Simulation summary

* tetragonal BaY2PtO5 (space group P4/mbm): DFT-r2SCAN ratio of bulk modulus to shear modulus 2.24, longitudinal sound velocity 5.54 km/s, transverse speed of sound 2.93 km/s, average speed of sound 3.28 km/s, characteristic Debye temperature Θ 405 K, minimum lattice thermal conductivity 1.1 W/mK